PBE run on monoclinic GaBSb2 (C2/m) finished: average of the 8 shortest interatomic distances from the B site = 2.771 angstrom
PBE+D3(BJ) run on rhombohedral ScNbPS2 (R3m) finished: electronic density of states near the Fermi level (within about 0.2 eV) = 0.452 states/eV per atom